DFT results

formula, case, method, remark, intra-adsorbate C–Si bond length [angstrom], intra-adsorbate Si–H bond length [angstrom]
SiH(CH3)3 adsorbed on the Ir(111) surface with 3.1 preadsorbed acetylacetonate ligands per nm², "1.61 nm² cell, acac: acetylacetonate", rev-vdW-DF2, the layer has a lower arrangement that the search missed; the search may have missed a lower arrangement of the layer, 1.88, 1.50